crystal & space group & system & method & remark & result \\
\hline
hexagonal AlTi4N3 & P63/mmc & Fe-on-Ti substitution (Fe_{Ti}) (6-fold site), with 4.17% iron & r2SCAN+rVV10 & doubtful: the moment doesn't fit the electron count, so bands are partly filled on this k-mesh & calculated energy gap between occupied and unoccupied states 0.000 eV \\
orthorhombic Si2CN4 & Aea2 & Mn-on-Si substitution (Mn_{Si}), with 25% manganese & SCAN & - & calculated energy gap between occupied and unoccupied states 0.842 eV \\
monoclinic Ge2Sb4SeTe7 & Cm & - & r2SCAN+rVV10 & - & calculated energy gap between occupied and unoccupied states 0.075 eV \\
MoGa3 & P42/mnm & neutral Ga-on-Mo antisite, 32-atom cell & r2SCAN+rVV10 & - & calculated energy gap between occupied and unoccupied states 0.000 eV \\
monoclinic sodium orthothioborate & C2/c & Cl-on-S substitution (Cl_{S}) (site 2 of 2), substituted fraction x = 1/12 & PBEsol & - & calculated energy gap between occupied and unoccupied states 0.280 eV \\
monoclinic SnCdPb2Se4 & P2/m & Al-on-Cd substitution (Al_{Cd}), substituted fraction x = 1/4 & HSE06 & - & calculated energy gap between occupied and unoccupied states 0.000 eV \\
Na5PuO6 & C2/m & P substituting for O (site 1 of 2), 1 in 18 & HSE06 & - & calculated energy gap between occupied and unoccupied states 1.712 eV; total magnetization of the cell 4 μB; highest spin magnetic moment among all atomic sites 1.510 μB \\
monoclinic ZrSnK2Se4 & P2/m & neutral missing Se atom (V_{Se}) (next to 3 K, 1 Sn and 2 Zr), simulation box of 32 atoms & PBEsol & doubtful: the moment doesn't fit the electron count, so bands are partly filled on this k-mesh & calculated energy gap between occupied and unoccupied states 0.000 eV \\
monoclinic Cd4SSe3 & Pm & neutral native S interstitial (S_{i}), simulation box of 32 atoms & PBEsol & - & calculated energy gap between occupied and unoccupied states 0.151 eV \\
tetragonal HZO & I41md & neutral missing Hf atom (V_{Hf}), simulation box of 24 atoms & DD-r2SCANH & - & calculated energy gap between occupied and unoccupied states 3.223 eV; total magnetization of the cell 4 μB; highest spin magnetic moment among all atomic sites 0.861 μB \\
Rh2BiTe3 & P-3 & - & HSE06 & - & calculated energy gap between occupied and unoccupied states 0.000 eV \\
monoclinic PtMnSe4 & C2/m & Cr-on-Mn substitution (Cr_{Mn}), substituted fraction x = 1/6 & r²SCAN & not the ground state; doubtful: the moment doesn't fit the electron count, so bands are partly filled on this k-mesh & calculated energy gap between occupied and unoccupied states 0.000 eV \\
monoclinic Al3Ga4InN8 & Pm & neutral missing Ga atom (V_{Ga}) (site 4 of 4), simulation box of 64 atoms & SCAN+rVV10 & - & calculated energy gap between occupied and unoccupied states 0.687 eV \\
molybdenum trioxide-II & - & Se-on-Mo substitution (Se_{Mo}), with 12.5% selenium & vdW-DF2 & - & calculated energy gap between occupied and unoccupied states 0.382 eV \\
tetragonal ZrP2S6 & P42/m & Pb-on-P substitution (Pb_{P}), substituted fraction x = 1/8 & PBE0 & - & calculated energy gap between occupied and unoccupied states 2.105 eV; total magnetization of the cell 1 μB; highest spin magnetic moment among all atomic sites 0.296 μB \\
monoclinic lithium fluorosulfonate & C2/m & Ni-on-Li substitution (Ni_{Li}), substituted fraction x = 1/8 & rVV10 & - & calculated energy gap between occupied and unoccupied states 0.433 eV \\
trigonal Nb4Ta3N7 & P3m1 & Bi-on-Ta substitution (Bi_{Ta}) (site 3 of 3), with 16.7% bismuth & r2SCAN+rVV10 & - & calculated energy gap between occupied and unoccupied states 0.000 eV \\
ZrHfS2Te2 & - & Ti-on-Hf substitution (Ti_{Hf}) in a sheet, substituted fraction x = 1/6 & HSE06 & - & calculated energy gap between occupied and unoccupied states 0.021 eV \\
Mo2S3Te & C2/m & neutral Mo-on-Te antisite, 24-atom cell & LDA & - & calculated energy gap between occupied and unoccupied states 0.000 eV \\
trigonal Nb6Mg3O11 & P-3m1 & Er-on-Nb substitution (Er_{Nb}), substituted fraction x = 1/12 & HSE06 & - & calculated energy gap between occupied and unoccupied states 0.000 eV \\
orthorhombic In7N2PAs4 & Imm2 & neutral P on the In site (P_{In}) (site 1 of 7), simulation box of 28 atoms & r2SCAN+D3(BJ)-ATM & - & calculated energy gap between occupied and unoccupied states 0.000 eV \\
Mg3Zn5O8 & R3m & Sb substituting for Mg (site 3 of 3), 1 in 9 & HSE06 & - & calculated energy gap between occupied and unoccupied states 0.000 eV \\
beta-Al9Mn3Si & - & - & LDA & doubtful: the moment doesn't fit the electron count, so bands are partly filled on this k-mesh & calculated energy gap between occupied and unoccupied states 0.000 eV \\
Mg8PSe7 & Imma & middle pair & revPBE0 & - & calculated energy gap between occupied and unoccupied states 2.266 eV; total magnetization of the cell 2 μB; highest spin magnetic moment among all atomic sites 0.498 μB \\